orthorhombic RhW (Pmma, orthorhombic) by DFT-r2SCAN → nearest-neighbour bond length d(W–Rh) 2.71 angstrom